Simulation summary

* thiophene adsorbed on bare Mo(110), associative (non-dissociative) adsorption at 0.89 nm⁻²: vdW-DF2 (remark: at best metastable, as a reacted form is lower in r2SCAN+rVV10) min. d(S–Mo), adsorbate S to surface Mo 2.55 Å